monoclinic HfO2, nearest-neighbor Ba_Hf–Nb_Hf pair, q = 0, S = 1/2, approximately C1 symmetry
functional: PBEsol on HSE06 geometries
remark: this charge is never the stable one
total spin population on the Ba atoms: 0.03 electrons
total spin population on the Hf atoms: -0.01 electrons
total spin population on the Nb atoms: 0.00 electrons
total spin population on the O atoms: 0.99 electrons